- Cd(NH₃)₂B₆O₁₀N₂H₆ in Fdd2: r2SCAN+rVV10 theoretical least direct gap 4.85 eV
- La₃Rh₉Sn₃Si₂ in P6̄2m: r2SCAN meta-GGA mean Bader charge (La) 1.47 e, mean Bader charge (Rh) -0.76 e, mean Bader charge (Sn) 0.41 e, mean Bader charge (Si) 0.59 e
- Pa₂SeCl₈ in C2/m: r2SCAN+rVV10 shifted to the HSE06 gap refractive index at long wavelengths 1.95, electronic permittivity 3.81, refractive index at 589 nm 2.10, birefringence at long wavelengths 0.253, birefringence at 589 nm 0.451, onset of direct absorption at 1 per μm 2.72 eV
- Ca₂MgPt₃ in R3̄m: r2SCAN meta-GGA reflectance (450 nm) 45 %, reflectance (550 nm) 48 %, reflectance (633 nm) 57 %, reflectance (650 nm) 58 %
- Rb₃K₂IO₆ in C2/m: r2SCAN meta-GGA gap slope with pressure 118 meV/GPa, theoretical gap slope with log volume -4.72 eV, theoretical least direct gap slope with log volume -4.50 eV, hydrostatic bulk modulus 40.0 GPa
- Pd₈Al₁₇Si₄ in I4₁/a: r2SCAN meta-GGA bulk modulus 123 GPa
- Na₂Cr₂TiS₆ in C2/m: r2SCAN meta-GGA gap slope with pressure -15.4 meV/GPa, theoretical gap slope with log volume 0.75 eV, theoretical least direct gap slope with log volume 0.45 eV, log moment slope with log volume 0.23, hydrostatic bulk modulus 48.9 GPa
- La₄PtIn₁₂ in Im3̄m: r2SCAN meta-GGA interband ε2 (0.5 eV) 98, interband ε2 (0.75 eV) 62, interband ε2 (1 eV) 55, interband ε2 (1.25 eV) 35, interband ε2 (1.5 eV) 35, interband ε2 (2 eV) 24